ordered In$_{0.4}$Al$_{0.6}$As$_{0.8}$Sb$_{0.2}$ (Imm2) / WC (remark: doubtful) / m$_h$* (harmonic average over directions): 0.124 m₀